Computed values

At the DFT (PBEsol) level, W substituting for Mo (site 2 of 2) in TiMo2RuN2 [Imm2] (25% W) shows a lattice constant a of 4.185 Å, a lattice constant b of 4.179 Å, a lattice constant c of 7.935 Å, a mean distance from the doped site to its 3 nearest neighbours of 2.095 Å and a change in volume per atom of 0.221 %.

At the hybrid DFT (HSE06) level, a 2D slab of monoclinic VHfS4 [P2/m] (1-layer-thick film) shows a largest spin moment on one atom of 1.001 μB.

At the DFT (LDA) level, HfZrTaSe6 [Cm] shows a calculated band gap of 0.0 eV.

According to hybrid DFT (HSE06), the (110) face of chalcopyrite CuInS2 [I-42d] (d_slab = 3.9 Å) has an electron affinity of 3.7 eV. Experiment gives CuInS2 (chalcopyrite, I-42d) an electron affinity of 4.04 eV.

According to PBEsol+D3(BJ), the (100) face of tetragonal Ga3As2Bi [I-4m2] (d_slab = 4.2 Å) has an electron affinity of 3.7 eV.

According to DFT (PBE), the (11-20) face of delafossite CuYO2 [R-3m] (d_slab = 3.5 Å) has a calculated band gap of 2.5 eV. Experimentally, bulk CuYO2 (phase not stated) has an optical gap of 3.5 eV.

At the MACE-MPA-0 (machine-learned potential) level, the (010) surface of SnGeN2 [Ima2] (3.9 Å film) shows a surface energy of 0.8 J/m².

According to DFT (PBEsol), phosphorus incorporated on the carbon sublattice (site 2 of 4) in 8H-SiC [P6_3mc] (3.12% P doping) (remark: doubtful) has a net spin moment of the cell of 0.251 μB and a largest spin moment on one atom of 0.006 μB.

According to AM05, the (101) surface of rutile TiO2 [P42/mnm] (9.9 Å film) has an electron affinity of 4.4 eV. Experiment gives TiO2 (rutile, P42/mnm) an electron affinity of 3.9 eV (approximate).

At the DFT (r2SCAN) level, copper incorporated on the zinc sublattice in trigonal Mg3Zn2CdO6 [P31m] (1 in every 6 substituted) shows a net spin moment of the cell of 1 μB and a largest spin moment on one atom of 0.634 μB.

At the hybrid DFT (HSE06) level, a neutral vacancy on the nitrogen sublattice (next to 4 Ga) in orthorhombic ordered Ga0.75Al0.25N [Amm2] (32-atom host supercell) shows a calculated gap between filled and empty levels of 0.000 eV.

According to PBE+D3(BJ), silicon incorporated on the indium sublattice in rhombohedral AuInTe2 [R3m] (25% Si doping) has a density of states within about 0.4 eV of the Fermi level of 0.282 states/eV per atom.